Calculated properties

AuCu2 in I4/mmm, tetragonal was studied in PBEsol, where its energy of formation equals -0.02 eV/atom. Within r2SCAN, ordered K1.75Li0.25O in P-43m, cubic is found to have an energy of formation of -1.15 eV/atom. Within r²SCAN+D3(BJ)-ATM, Mg4ZnSn3 in P4/mmm, tetragonal is found to have an energy of formation of -0.08 eV/atom. Pt8Cu in I4/mmm, tetragonal was studied in r2SCAN, where its energy of formation equals -0.06 eV/atom. Within r²SCAN+D3(BJ)-ATM+SOC, LiCaGaF6 in P312 is found to have an energy of formation of -3.46 eV/atom. IrNiCuAl in F-43m was studied in PBEsol, where its energy of formation equals -0.38 eV/atom. Within rev-vdW-DF2, AgCuZnGeTe4 in I-4, tetragonal (remark: doubtful: it includes the strain energy of another functional's geometry) is found to have an energy of formation of -0.18 eV/atom. Within vdW-DF2, Ba2MgGe2O7 in P-421m, tetragonal (remark: doubtful: it includes the strain energy of another functional's geometry) is found to have an energy of formation of -2.63 eV/atom.